DFT results

| Compound | Space group | System | Functional | Remark | top zone-centre optical mode [cm-1] |
|---|---|---|---|---|---|
| Ge₄C | #160 | biaxially strained by +1% in the (0001) plane | PET-OMat-S (machine-learned potential) | without LO-TO splitting | 599 |
| Al₂In₃AsSb₄ | #160 | - | PET-MAD-S 1.6 (machine-learned potential) | without LO-TO splitting | 348 |
| AgLiCl₂ | #122 | - | DFT-PBEsol | without LO-TO splitting | 355 |
| Mg3Zn2Te5 | I-4m2 | on the lattice of Cd3Zn2Te5 | DFT-HSE06 | without LO-TO splitting | 289 |
| L12 TiAl3 | Pm-3m | +0.5% uniaxial strain along [110] | DFT-HSE06 | without LO-TO splitting | 353 |
| τ-MnAl | P4/mmm | - | DFT-r2SCAN | without LO-TO splitting | 330 |
| PtZr₃S₄Se₂Te₂ | #1 | - | r2SCAN+D3(BJ) | without LO-TO splitting | 325 |
| Ta₃TiSi₂ | #42 | biaxially strained by +0.5% in the (001) plane | DFT-HSE06 | without LO-TO splitting | 433 |